Simulation summary

Formula & Space group & Theory & Result \\
\hline
TaCoIrAl & F-43m & r2SCAN & Al 3p orbital occupancy per atom 2.5; barycentre of the filled part of the Al 3p band referenced to the valence band edge E_v -4.19 eV \\
Y3Rh2Pd & P4/mmm & r2SCAN & Y 4d orbital occupancy per atom 2.0; DOS-weighted average of E − E_F over occupied Y 4d states -2.57 eV; Rh 4d orbital occupancy per atom 8.4; DOS-weighted average of E − E_F over occupied Rh 4d states -2.51 eV; Pd 4d orbital occupancy per atom 9.3; DOS-weighted average of E − E_F over occupied Pd 4d states -3.54 eV \\
Mn₄GeC₂As & P-6m2, #187 & r2SCAN & Mn 3d orbital occupancy per atom 5.6; DOS-weighted average of E − E_F over occupied Mn 3d states -3.21 eV; Ge 4s orbital occupancy per atom 1.5; DOS-weighted average of E − E_F over occupied Ge 4s states -9.38 eV; Ge 4p orbital occupancy per atom 2.9; DOS-weighted average of E − E_F over occupied Ge 4p states -4.12 eV \\
lanthanum palladium zinc germanide (La₂Pd₄ZnGe₃) & P-4m2, #115 & r2SCAN & La 5d orbital occupancy per atom 2.1; DOS-weighted average of E − E_F over occupied La 5d states -2.44 eV; La 4f orbital occupancy per atom 0.2; DOS-weighted average of E − E_F over occupied La 4f states -1.95 eV; Pd 4d orbital occupancy per atom 9.3; DOS-weighted average of E − E_F over occupied Pd 4d states -3.53 eV \\